The (010) surface of Mg2Ta2O7 (P-1) (10.3 Å film) was studied in DFT-PBEsol, where its surface energy γ equals 0.90 J m-2.
Within DFT (LDA), a neutral C-site vacancy (next to 1 Mo, 4 Ti and 1 V) in MoVTi$_{6}$C$_{4}$ (R3m, No. 160) (24-atom cell, from the pure elements) (remark: doubtful: it includes the strain energy of another functional's geometry) is found to have a formation enthalpy of 2.87 eV.
MnAgIn2SeS3 (Cm) was studied in DFT-PBEsol, where its calculated E$_{g}$ equals 0.00 eV.
A neutral Te-site vacancy in Al$_{2}$ZnSe$_{3}$Te (P1, No. 1) (35-atom cell, from the pure elements) was studied in WC (remark: doubtful: it includes the strain energy of another functional's geometry), where its formation enthalpy equals 2.73 eV.
Within r2SCAN+rVV10, the Ni$_{3}$Ti$_{2}$Si$_{4}$ (110) surface (Cmce, No. 64) (9.4 Å film) is found to have a surface energy γ of 2.21 J m-2.
A slab cut parallel to the (10$\bar{1}$0) plane of Al$_{3}$CoLa$_{3}$Si$_{2}$ (about 12 Å thick (on the ordered crystal's own axes), with Y for the outermost La) was studied in DFT-r2SCAN, where its work function Φ equals 3.22 eV.
Within PBEsol+DMFT, Mn2Pd6Ag (C2/m) (remark: not the ground state) is found to have a largest persistent d-electron local moment in the paramagnet of 4.138 μB and a largest instantaneous d-electron local moment of 4.210 μB.
Y$_{3}$Se$_{2}$ (R$\bar{3}$m, No. 166) was studied in optPBE-vdW, where its calculated E$_{g}$ equals 0.00 eV.